Simulation summary

Q: What does HSE06 hybrid DFT give for rhombohedral GaLa4Zn3 [R-3m]?
A: The N(E) within ~0.2 eV of EF is 0.882 states/eV per atom.